Simulation summary

adsorbate-free rutile-type SnO<sub>2</sub>(110), ordered monolayer of the thiol C6H6S (R-SH → RS* + H*, R = phenyl, H* on a surface anion), coverage 3.11 molecules nm⁻², 2 per surface cell / r2SCAN+rVV10 on rev-vdW-DF2 geometries (remark: this kind of calculation missed its lab check; sensitive to the slab's thickness; such changes were mostly too negative) / change in work function on coating (the step in the vacuum level, with no band bending) -1.30 eV
bare Ir(111), ordered monolayer of the thiol C10H5F17S (R-SH → RS* + ½ H2, R = 1H,1H,2H,2H-perfluorodecyl), 2.62 molecules per nm², 1 per cell / BEEF-vdW on rev-vdW-DF2 geometries (remark: this kind of calculation missed its lab check; such changes were mostly too negative) / change in work function on coating -0.45 eV